Calculated properties

Within r2SCAN+rVV10, vacancy-ordered double perovskite cesium titanium(IV) chloride (T = 300 K) is found to have a cutoff frequency for 50% of the phonon heat transport in 100 nm grains of 32 cm^-1 and a cutoff frequency for 90% of the phonon heat transport in 100 nm grains of 242 cm^-1.
Ca5P8 (C2/m) (at 600 K) was studied in DFT (r2SCAN), where its cutoff frequency for 50% of the phonon heat transport in 100 nm grains equals 85 cm^-1 and its cutoff frequency for 90% of the phonon heat transport in 100 nm grains equals 198 cm^-1.
wolframite-type gallium orthoniobate (T = 300 K) was studied in DFT (r2SCAN), where its cutoff frequency for 50% of the phonon heat transport in 100 nm grains equals 113 cm^-1 and its cutoff frequency for 90% of the phonon heat transport in 100 nm grains equals 321 cm^-1.
Within DFT (r2SCAN), Mg6HfS8 (Fm-3m) (T = 300 K) is found to have a cutoff frequency for 50% of the phonon heat transport in 100 nm grains of 117 cm^-1 and a cutoff frequency for 90% of the phonon heat transport in 100 nm grains of 253 cm^-1.
matlockite-type praseodymium oxide chloride (T = 300 K) was studied in DFT (r2SCAN), where its cutoff frequency for 50% of the phonon heat transport in 100 nm grains equals 101 cm^-1 and its cutoff frequency for 90% of the phonon heat transport in 100 nm grains equals 403 cm^-1.
Within r2SCAN+U, nickelaustinite CaNi(AsO4)(OH) (T = 300 K) is found to have a cutoff frequency for 50% of the phonon heat transport in 100 nm grains of 71 cm^-1 and a cutoff frequency for 90% of the phonon heat transport in 100 nm grains of 153 cm^-1.
PtP2S6 (C2) (T = 600 K) was studied in r2SCAN+rVV10, where its cutoff frequency for 50% of the phonon heat transport in 100 nm grains equals 54 cm^-1 and its cutoff frequency for 90% of the phonon heat transport in 100 nm grains equals 97 cm^-1.
SnBSe3 (P1) (T = 300 K) was studied in r2SCAN+rVV10, where its cutoff frequency for 50% of the phonon heat transport in 100 nm grains equals 30 cm^-1 and its cutoff frequency for 90% of the phonon heat transport in 100 nm grains equals 141 cm^-1.
Sc2SeS2 (Immm) (T = 300 K) was studied in DFT (r2SCAN), where its cutoff frequency for 50% of the phonon heat transport in 100 nm grains equals 104 cm^-1 and its cutoff frequency for 90% of the phonon heat transport in 100 nm grains equals 215 cm^-1.
Within r2SCAN+U, MnFe(PO4)2 (Pmn21) (T = 300 K) is found to have a cutoff frequency for 50% of the phonon heat transport in 100 nm grains of 83 cm^-1 and a cutoff frequency for 90% of the phonon heat transport in 100 nm grains of 204 cm^-1.
Ga2Al2GeO8 (C2/m) (T = 600 K) was studied in DFT (r2SCAN), where its cutoff frequency for 50% of the phonon heat transport in 100 nm grains equals 124 cm^-1 and its cutoff frequency for 90% of the phonon heat transport in 100 nm grains equals 372 cm^-1.
Within r2SCAN+rVV10, CaYAgSe3 (P21/m) (T = 300 K) is found to have a cutoff frequency for 50% of the phonon heat transport in 100 nm grains of 42 cm^-1 and a cutoff frequency for 90% of the phonon heat transport in 100 nm grains of 167 cm^-1.
Within r2SCAN+U, ZnNiP2O7 (P-1) (at 600 K) is found to have a cutoff frequency for 50% of the phonon heat transport in 100 nm grains of 76 cm^-1 and a cutoff frequency for 90% of the phonon heat transport in 100 nm grains of 375 cm^-1.
Within r2SCAN+U, Cr2SnTeO8 (Cmmm) (T = 600 K) is found to have a cutoff frequency for 50% of the phonon heat transport in 100 nm grains of 136 cm^-1 and a cutoff frequency for 90% of the phonon heat transport in 100 nm grains of 309 cm^-1.
Within DFT (r2SCAN), Sn3O4 (P42/mbc) (at 600 K) is found to have a cutoff frequency for 50% of the phonon heat transport in 100 nm grains of 45 cm^-1 and a cutoff frequency for 90% of the phonon heat transport in 100 nm grains of 234 cm^-1.
Within DFT (r2SCAN), BaAl4O7 (Pnma) (at 300 K) is found to have a cutoff frequency for 50% of the phonon heat transport in 100 nm grains of 258 cm^-1 and a cutoff frequency for 90% of the phonon heat transport in 100 nm grains of 524 cm^-1.